Calculated properties

Neutral P on the Ga site (P_Ga) (next to 4 As) in Ga2Al5PAs6 (space group Cm) (pure-element reservoirs, 28-atom supercell) was studied in PET-OMat-S (machine-learned potential), where its defect formation enthalpy ΔHf equals 2.27 eV. A neutral vacancy on the Mg sublattice (V_Mg) (9-fold site) in Mg4La3Sc (space group P4/mmm) (pure-element reservoirs, 32-atom supercell) was studied in GGA-PBEsol, where its defect formation enthalpy ΔHf equals 1.47 eV. Within DFT-LDA, a neutral Nb vacancy in VNbO4 (space group P-6m2) (24-atom cell, from the pure elements) (remark: doubtful: it includes the strain energy of another functional's geometry) is found to have a defect formation enthalpy ΔHf of 6.79 eV. Within GAM, neutral Cu on the Al site (Cu_Al) in Heusler HfCu2Al (pure-element reservoirs, 32-atom supercell) is found to have a defect formation enthalpy ΔHf of 0.62 eV. A neutral vacancy on the Au sublattice (V_Au) (site 1 of 3) in La2Au4Al3Si (space group P-4m2) (pure-element reservoirs, 30-atom supercell) was studied in HSE (remark: doubtful: it includes the strain energy of another functional's geometry), where its defect formation enthalpy ΔHf equals 1.92 eV. A neutral Mg vacancy (site 2 of 2) in Mg3HgS4 (space group Cmmm) (32-atom cell, from the pure elements) was studied in PET-OMat-S+D3(BJ) (machine-learned potential), where its defect formation enthalpy ΔHf equals 4.76 eV. Within GAM, a neutral In vacancy in InGa3As4 (space group P3m1) (32-atom cell, from the pure elements) (remark: doubtful: it includes the strain energy of another functional's geometry) is found to have a defect formation enthalpy ΔHf of 1.38 eV. Within PET-OMAD-S (machine-learned potential), a neutral Ge vacancy (site 11 of 14) in SnGe14C (space group P3m1) (48-atom cell, from the pure elements) is found to have a defect formation enthalpy ΔHf of 2.16 eV.